Computed values

amorphous InGaZnO4 (cooled at 270 K/ps), O atom (neighbours Zn at 1.88 Å (which has 4 O), In at 2.15 Å (5 O), In at 2.21 Å (6 O), In at 2.49 Å (6 O)), defect-free, quenched sample 4, 1 eV broadening, energy scale calibrated to ZnO's measured peak by r2SCAN with half a core hole (remark: such values missed their lab check; a learned potential made the glass) -> onset energy of the oxygen K-edge NEXAFS spectrum at the 0.25 Mb level 531.61 eV, centre of gravity of the oxygen K-edge X-ray absorption spectrum over 528–548 eV 538.22 eV, position of the 1st of 4 absorption peaks at the O K edge 534.1 eV, E_peak (O K-edge XAS, 2nd of 4 peaks) 536.1 eV, energy of the 3rd of 4 absorption maxima at the oxygen K edge 538.7 eV, energy position of peak 4 of 4 in the O K-edge X-ray absorption near-edge structure 543.0 eV